Simulation summary

Q: What does r²SCAN-D4//ωB97X-D3(BJ) give for dissociative electron attachment to gas-phase Fe(C2H4)(CO)4 producing Fe(CO)4⁻ and C2H4 (remark: not checked against measurements; the double hybrid and the other functionals disagree)?
A: The 0 K thermochemical limit for the reaction is -1.20 eV.

Task: estimate the r²SCAN+rVV10 result for 4-atom platinum cluster on the (110) surface of molybdenum (unreacted with the surface) (remark: this method missed its lab check).
Answer: energy of the heaped or upright form less the flat-lying form 2.24 eV